Computed values

Q: What does DFT-PBEsol give for Sn3Ge (C2/c)?
A: The average volume per atom is 24.8 A^3/atom.